* YMnRuSi2 in I-4m2: MACE-MPA-0 (machine-learned potential) frequency of the highest optical mode at Γ in the computed cell 374.3 cm⁻¹, formation energy referenced to the I4/mmm phases of YMn2Si2 and YRu2Si2 -1.655 meV/atom
* AlB2-type HfB2 in P6/mmm: r²SCAN phonon resistivity ρph perpendicular to c at T = 300 K 4.687 μΩ·cm, electron-phonon coupling constant λ 0.134, electronic mean free path ℓ at 300 K 45.81 nm [experiment: resistivity 9 μΩ cm (hexagonal)]
* tetragonal CuIn2BiSe2 in I-4m2, no. 119: PBEsol shear modulus (VRH average) 14.72 GPa, Hill-averaged Young's modulus 40.22 GPa, second-order elastic constant C11 77.62 GPa, second-order elastic constant C12 33.85 GPa, second-order elastic constant C13 43.05 GPa, second-order elastic constant C33 58.13 GPa
* tetragonal Nb3Ru in P4/mmm, no. 123: r²SCAN phonon resistivity ρph perpendicular to c at T = 300 K 8.004 μΩ·cm, c-axis resistivity due to electron-phonon scattering at 300 K 10.11 μΩ·cm, electron-phonon coupling constant λ 0.304, electronic mean free path ℓ at 300 K 13.10 nm